{"formula": "regular C-C bond with added O near the interface of SiO2 on the polar faces of 4H-SiC (model 4)", "case": "1.1 Å into the 4H-SiC from interface 1, the Si face, (0001), of 4H-SiC against SiO2", "xc": "HISS", "remark": "one site in one model; the defect moves or rebonds away from this site; not checked against measurements", "ΔE_pass (molecular O2 reference, EF at 4H-SiC midgap, negative if exothermic) [eV]": -1.62, "passivation reaction energy (negative if exothermic) from H2O, releasing H2 (Fermi level at mid-gap of 4H-SiC) [eV]": 1.14}
{"formula": "Si dangling bond (backed by three N) with added O near the interface of SiO2 on Si3N4", "case": "2.0 Å into the amorphous Si3N4 from interface 1", "xc": "HSE06 hybrid DFT", "remark": "one site in one model; the site was built around H, so may be tight; a lower structure may be missing; the defect moves or rebonds away from this site; not checked against measurements", "DFT reaction energy of passivation against O2 molecules, EF at mid-gap in amorphous Si3N4 (negative values exothermic) [eV]": -3.96, "passivation reaction energy (negative if exothermic) from H2O, releasing H2, Fermi level at mid-gap of amorphous Si3N4 [eV]": -1.34}
{"formula": "V_N–O complex near the Si(001)/Si3N4 interface", "case": "0.1 Å into the Si from interface 1", "xc": "HSE06 hybrid DFT", "remark": "one site in one model; not checked against measurements", "energy of passivation with O2 molecules as the source or sink of atoms (EF midway between the Si VBM and CBM, negative if exothermic) [eV]": -5.33, "passivation reaction energy (negative if exothermic) from H2O, releasing H2 (Fermi level at mid-gap of Si) [eV]": -2.71}
{"formula": "SiO2 layer on Si(001)", "case": "Si dangling bond (backed by three Si, a model of the Pb1 centre) with added O near the interface, 0.7 Å into the Si from interface 2", "xc": "r2SCAN meta-GGA", "remark": "one site in one model; the site was built around H, so may be tight; a lower structure may be missing; not checked against measurements", "energy of passivation with O2 molecules as the source or sink of atoms (EF midway between the Si VBM and CBM, negative if exothermic) [eV]": -2.52, "passivation reaction energy (negative if exothermic) from H2O, releasing H2 (Fermi level at mid-gap of Si) [eV]": -0.04}
{"formula": "N vacancy with added O near the interface of SiO2 on the polar faces of GaN", "case": "1.3 Å into the GaN from interface 1, the Ga face, (0001), of GaN against SiO2", "xc": "r2SCAN meta-GGA", "remark": "one site in one model; the defect moves or rebonds away from this site; includes a wider rearrangement of the stack; its rebonding leaves an atom further out short of a bond; not checked against measurements", "passivation reaction energy relative to O2 molecules, with the Fermi level at GaN midgap (negative if exothermic) [eV]": -4.32, "passivation reaction energy (negative if exothermic) from H2O, releasing H2 (Fermi level at mid-gap of GaN) [eV]": -1.83}
{"formula": "N vacancy with added O near the interface of Al2O3 on GaN(0001)", "case": "1.5 Å into the GaN from interface 1, the Ga face, (0001), of GaN against Al2O3", "xc": "HSE06 hybrid DFT", "remark": "one site in one model; the defect moves or rebonds away from this site; includes a wider rearrangement of the stack; not checked against measurements", "passivation reaction energy relative to O2 molecules, with the Fermi level at GaN midgap (negative if exothermic) [eV]": -4.01, "passivation reaction energy (negative if exothermic) from H2O, releasing H2 (Fermi level at mid-gap of GaN) [eV]": -1.39}